Simulation summary

compound & symmetry & system & theory & remark & result \\
\hline
La$_{4}$N$_{2}$Se$_{3}$ & C2/c & N vacancy (VN) & HSE06 & - & transition level ε(+3/+2) measured from the VBM 1.15 eV; transition level ε(+3/+2) measured down from the CBM 1.24 eV; transition level ε(+2/+1) measured from the VBM 2.10 eV; transition level ε(+2/+1) measured down from the CBM 0.29 eV \\
zinc-blende InAs & F-43m & I on As's site & DD-RSH-CAM & further charges may be stable & transition level ε(+2/+1) measured from the VBM 0.46 eV; transition level ε(+2/+1) measured down from the CBM 0.01 eV; transition level ε(+1/0) measured from the VBM 0.47 eV; transition level ε(+1/0) measured down from the CBM 0.00 eV \\